DFT results

underdense amorphous InGaZnO4 of density 5.53 g/cm³, O atom (bonded to 1 In and 2 Ga at 1.85 to 2.15 Å), pristine structure from quench run 3; HSE06 on r²SCAN geometries (remark: such values missed their lab check; a learned potential made the glass); C_Q(¹⁷O) 5.70 MHz
amorphous Ga-Zn oxide (Ga:Zn = 1:1), O atom (bonded to 2 Ga and 1 Zn; 3.49 Å from the defect) at interstitial H (charge -1; as a hydroxyl; nearest metals Zn at 2.3 Å, Ga at 2.3 Å, Ga at 2.5 Å, Ga at 3.2 Å and Zn at 3.3 Å); LAK on r²SCAN geometries (remark: such values missed their lab check; a learned potential made the glass; it may ionize in a larger cell; metals trap two of the electrons, and in HSE06 such forms are almost never as stable as charge +1; includes a lasting rearrangement of the glass); C_Q(¹⁷O) 4.58 MHz
amorphous oxide of Ga and Zn in the atomic ratio 2:1, O atom (bonded to 2 Ga and 1 Zn; 3.04 Å from the defect) at interstitial H (charge -1; as H on metal; nearest metals Ga at 1.6 Å, Zn at 1.8 Å, Ga at 2.9 Å, Ga at 3.2 Å and Zn at 3.2 Å); HSE06 on r²SCAN geometries (remark: such values missed their lab check; a learned potential made the glass; usually not the lowest form at this charge; includes a lasting rearrangement of the glass); C_Q(¹⁷O) 5.11 MHz
amorphous oxide of In and Zn in the atomic ratio 1:1, O atom (bonded to 2 In and 2 Zn; 2.81 Å from the defect) at interstitial H (charge +1; as a hydroxyl; nearest metals In at 2.5 Å, In at 2.6 Å, In at 2.9 Å, In at 3.2 Å and Zn at 3.2 Å); HSE06 on r²SCAN geometries (remark: such values missed their lab check; a learned potential made the glass; includes a lasting rearrangement of the glass); C_Q(¹⁷O) -2.15 MHz
amorphous InGaZnO_x (In/Ga/Zn molar ratio 1/2/1), O atom (bonded to 2 Ga and 1 Zn; 2.68 Å from the defect) at an O vacancy (charge 0; the missing O was bonded to 1 In and 2 Ga; nearest metals Ga at 1.4 Å, In at 1.7 Å, Ga at 2.9 Å, Zn at 3.3 Å and Ga at 3.4 Å); HSE06 on r²SCAN geometries (remark: such values missed their lab check; a learned potential made the glass); C_Q(¹⁷O) 4.66 MHz
amorphous InGaZnO_x (In/Ga/Zn molar ratio 4/1/1), O atom (bonded to 1 In, 1 Ga and 1 Zn; 3.72 Å from the defect) at an O vacancy (charge +2; the missing O was bonded to 1 In, 1 Ga and 2 Zn; nearest metals In at 2.3 Å, Zn at 2.4 Å, Zn at 2.5 Å, Ga at 3.1 Å and Zn at 3.2 Å); LAK on r²SCAN geometries (remark: such values missed their lab check; a learned potential made the glass; includes a lasting rearrangement of the glass); C_Q(¹⁷O) 5.01 MHz
amorphous In-Ga-Zn oxide (In:Ga:Zn = 1:1:4), O atom (bonded to 1 In, 1 Ga and 2 Zn; 3.66 Å from the defect) at interstitial H (charge -1; as a hydroxyl; nearest metals Ga at 2.5 Å, Zn at 2.7 Å, In at 2.8 Å, Ga at 3.4 Å and Zn at 3.6 Å); r²SCAN (remark: such values missed their lab check; a learned potential made the glass; metals trap two of the electrons, and in HSE06 such forms are almost never as stable as charge +1; includes a lasting rearrangement of the glass); C_Q(¹⁷O) -2.55 MHz; electric-field-gradient (EFG) asymmetry η 0.80
amorphous In-Ga-Zn oxide (In:Ga:Zn = 2:1:1), O atom (bonded to 1 In and 2 Ga; to 2 In and 2 Ga without the defect; 2.23 Å from the defect) at an O vacancy (charge +2; the missing O was bonded to 2 Ga and 1 Zn; nearest metals Zn at 2.0 Å, Ga at 2.2 Å, Ga at 2.3 Å, Ga at 2.5 Å and Ga at 3.3 Å); LAK on r²SCAN geometries (remark: such values missed their lab check; a learned potential made the glass); C_Q(¹⁷O) 4.34 MHz
amorphous InGaZnO_x (In/Ga/Zn molar ratio 10/1/1), O atom (bonded to 4 In at 2.18 to 2.36 Å), pristine structure from quench run 2; r²SCAN with semicore states (remark: such values missed their lab check; a learned potential made the glass); C_Q(¹⁷O) -2.40 MHz
amorphous InGaZnO_x (In/Ga/Zn molar ratio 1/3/6), O atom (bonded to 1 Ga and 2 Zn at 1.83 to 1.92 Å), pristine structure from quench run 1; HSE06 on r²SCAN geometries (remark: such values missed their lab check; a learned potential made the glass); C_Q(¹⁷O) 4.60 MHz
amorphous InGaZnO_x (In/Ga/Zn molar ratio 2/1/3), O atom (bonded to 4 In; 3.80 Å from the defect) at an O vacancy (charge +2; the missing O was bonded to 2 In and 1 Zn; nearest metals Zn at 2.1 Å, In at 2.2 Å, In at 2.3 Å, In at 3.3 Å and Zn at 3.5 Å); r²SCAN (remark: such values missed their lab check; a learned potential made the glass); C_Q(¹⁷O) -1.63 MHz; electric-field-gradient (EFG) asymmetry η 0.76
amorphous InGaZnO_x (In/Ga/Zn molar ratio 3/1/2), O atom (bonded to 1 In, 1 Ga and 1 Zn; to 1 In, 1 Ga and 2 Zn without the defect; 3.50 Å from the defect) at interstitial H (charge -1; as a hydroxyl; nearest metals Zn at 2.5 Å, Ga at 2.9 Å, In at 2.9 Å, Ga at 2.9 Å and In at 3.0 Å); HSE06 on r²SCAN geometries (remark: such values missed their lab check; a learned potential made the glass; it may ionize in a larger cell; metals trap two of the electrons, and in HSE06 such forms are almost never as stable as charge +1); C_Q(¹⁷O) -3.23 MHz
amorphous In-Ga-Zn oxide (In:Ga:Zn = 1:1:2), O atom (bonded to 1 In, 1 Ga and 2 Zn; 2.84 Å from the defect) at an O vacancy holding one H (charge +1; as H on metal; the missing O was bonded to 1 Ga and 2 Zn; nearest metals Ga at 1.8 Å, Zn at 2.0 Å, Zn at 2.5 Å, Zn at 3.5 Å and Zn at 3.7 Å); HSE06 on r²SCAN geometries (remark: such values missed their lab check; a learned potential made the glass); C_Q(¹⁷O) -3.27 MHz
amorphous InGaZnO_x (In/Ga/Zn molar ratio 1/4/1), O atom (bonded to 1 In and 2 Ga; 2.53 Å from the defect) at interstitial H (charge +1; as a hydroxyl; nearest metals Ga at 2.5 Å, Ga at 2.5 Å, Ga at 2.7 Å, Ga at 2.7 Å and Ga at 2.8 Å); r²SCAN (remark: such values missed their lab check; a learned potential made the glass); C_Q(¹⁷O) 5.60 MHz; electric-field-gradient (EFG) asymmetry η 0.31
amorphous InGaZnO_x (In/Ga/Zn molar ratio 5/1/6), O atom (bonded to 2 In, 1 Ga and 1 Zn; to 1 In, 1 Ga and 1 Zn without the defect; 2.49 Å from the defect) at interstitial H (charge -1; as H on metal; nearest metals Ga at 1.6 Å, Ga at 2.4 Å, Zn at 2.4 Å, Zn at 2.9 Å and In at 3.2 Å); r²SCAN (remark: such values missed their lab check; a learned potential made the glass; usually not the lowest form at this charge); C_Q(¹⁷O) 3.17 MHz; electric-field-gradient (EFG) asymmetry η 0.30
amorphous In-Ga-Zn oxide (In:Ga:Zn = 3:1:1), O atom (bonded to 4 In; 3.05 Å from the defect) at an O vacancy holding one H (charge -1; as H on metal; the missing O was bonded to 3 In; nearest metals In at 1.8 Å, In at 1.9 Å, In at 2.1 Å, Ga at 3.5 Å and In at 3.7 Å); r²SCAN (remark: such values missed their lab check; a learned potential made the glass; it may ionize in a larger cell; metals trap two of the electrons, and in HSE06 such forms are almost never as stable as charge +1); C_Q(¹⁷O) 1.45 MHz; electric-field-gradient (EFG) asymmetry η 0.29